According to PBEsol, the (001) surface of Rh5Pt4 [I4/mmm] (7.7 Å thick) has a work function of 5.47 eV. According to HISS, a neutral missing phosphorus atom in In2Al2N3P [Pm] (32-atom supercell) has a density of states within about 0.4 eV of the Fermi level of 0.091 states/eV per atom. At the HSE06 level, a sodium atom occupying a molybdenum lattice site (site 1 of 2) in molybdenum mononitride [P31c] (1 out of 16) shows a substitution energy of 1.66 eV. At the rev-vdW-DF2 level, the (11-20) surface of RhPd [P3m1] (6.8 Å film) shows a work function of 4.98 eV. At the PBEsol+DMFT level, a neutral rhodium-on-cobalt antisite in Rh2CoAl3 [P4/mmm] (24-atom supercell) shows a largest lasting moment of a d shell in the paramagnet of 0.260 μB and a largest instantaneous moment of a d shell of 1.352 μB. According to HSE06, a thin (001)-oriented layer of CaMgS2 (≈8-Å-thick layer, indices in the ordered crystal's lattice basis) has a calculated band gap of 4.12 eV. At the HSEsol level, the (100) surface of NaCdPS4 [I-4] (12.8 Å thick) shows an electron affinity of 3.22 eV. At the HSEsol level, the (11-20) surface of RbK5As2 [P3m1] (8.7 Å thick) shows a calculated band gap of 0.21 eV. According to r2SCAN, a germanium atom occupying a silicon lattice site (next to 1 Si, 5 Ti and 3 Zr) in Zr2Ti3Si4 [P2_1/c] (1 out of 16) has a density of states within about 0.4 eV of the Fermi level of 0.583 states/eV per atom. According to PET-OMat-S (machine-learned potential), a substitutional nitrogen atom in 2H-germanium (1 out of 48) has a substitution energy of 1.86 eV. According to PBEsol, a nitrogen atom occupying a germanium lattice site in GeSi5 [Pmn2_1] (1 out of 4) has a substitution energy of 0.90 eV. At the HSE12 level, the (101) surface of copper aluminium diselenide [P4_2/m] (12.5 Å thick) shows an ionization potential of 6.78 eV. At the LDA level, Ta3V [Fm-3m] shows a calculated band gap of 0.00 eV. At the PET-OMat-S (machine-learned potential) level, the (11-20) surface of La2Ni2AsP [P-6m2] (4.1 Å thick) shows a surface energy of 1.15 J/m2. According to PBEsol, Al2Ge2O7 [P2_1/c] (remark: doubtful) has a hole mass (harmonic mean over directions) of 1.801 m_e. At the r2SCAN level, a copper atom occupying a gallium lattice site in Ga2S2Te [I4_1md] (1 out of 16) shows a substitution energy of 2.46 eV.